DFT results

Crystal & Symmetry & Method & Resistivity × MFP, worst axis [×10⁻¹⁶ Ω m²] \\
\hline
monoclinic La6CoCu2 & No. 14 & r²SCAN & 36.8 \\